monoclinic HfO2 [P21/c], interstitial Hf, charge 0 by r2SCAN meta-GGA => net atomic charge from Bader analysis for one Hf atom 3.4 Å from the center of the defect 2.54 e